Q: What does MS1 give for WRh₃ (P6₃/mmc)?
A: The DOS within ~0.2 eV of EF is 0.707 states/eV per atom.

Task: estimate the GGA-PBEsol result for Pd₆NiBi (P4/mmm) (+1% uniaxial strain along [001]).
Answer: DOS within ~0.2 eV of EF 1.439 states/eV per atom, spin polarization ratio near the Fermi energy -42.18 %, largest on-site spin moment 0.708 μ_B, magnetocrystalline anisotropy energy per unit volume (positive values favor an easy axis) -0.602 MJ/m³, mL (most magnetic element) 0.093 μ_B and energy difference ΔE with respect to the unstrained lattice 0.289 meV atom⁻¹

Q: What does N12 give for TiSe₂ (P6₃mc) (+0.8% biaxial strain in the (0001) plane) (remark: doubtful: the average over energy may be far from the value at the Fermi level itself, and can even change the other way)?
A: The DOS within ~0.2 eV of EF is 0.361 states/eV per atom.

Q: What does GGA-PBEsol give for LiLu₂RuO₆ (C2/m) (on the lattice of LiLa2RuO6)?
A: The DOS within ~0.2 eV of EF is 0.152 states/eV per atom, the spin polarization ratio near the Fermi energy is -31.45 % and the largest on-site spin moment is 1.892 μ_B.

Task: estimate the r²SCAN+rVV10 result for Zr4GeC2Se (P-6m2).
Answer: DOS within ~0.2 eV of EF 0.354 states/eV per atom

Task: estimate the GGA-PBEsol result for Sc₆CoNi (Pmmm) (-2.4% uniaxial strain along [010]).
Answer: DOS within ~0.2 eV of EF 1.489 states/eV per atom, spin polarization ratio near the Fermi energy 1.15 %, largest on-site spin moment 0.053 μ_B, energy difference ΔE with respect to the unstrained lattice 3.216 meV atom⁻¹ and uniaxial stress (tension positive) -1.996 GPa

Q: What does mBEEF give for CaMgPd₂Si₂ (P-3m1)?
A: The DOS within ~0.2 eV of EF is 0.384 states/eV per atom.

Q: What does PBEsol+SOC give for B2 NiMn (Pm-3m)?
A: The DOS within ~0.2 eV of EF is 0.767 states/eV per atom, the largest on-site spin moment is 3.415 μ_B and the max. abs. orbital moment on a single atom is 0.047 μ_B.

Q: What does GGA-PBEsol give for CrV₂WN₄ (P-6m2)?
A: The DOS within ~0.2 eV of EF is 0.535 states/eV per atom.

Q: What does GGA-PBEsol give for VReFe4 (F-43m)?
A: The DOS within ~0.2 eV of EF is 1.339 states/eV per atom, the spin polarization ratio near the Fermi energy is 22.51 %, the largest on-site spin moment is 0.991 μ_B, the MAE (positive for easy axis) is 0.000 meV atom⁻¹, the magnetocrystalline anisotropy energy per unit volume (positive values favor an easy axis) is 0.000 MJ/m³ and the mL (most magnetic element) is 0.032 μ_B.

Task: estimate the HSE06 result for Hf2S (P63/mmc).
Answer: DOS within ~0.2 eV of EF 0.319 states/eV per atom

Q: What does HSE06 give for Sc₄RhCo₂Hg (R-3m) (-1.2% biaxial strain in the (0001) plane)?
A: The DOS within ~0.2 eV of EF is 0.399 states/eV per atom, the spin polarization ratio near the Fermi energy is 1.95 % and the largest on-site spin moment is 1.798 μ_B.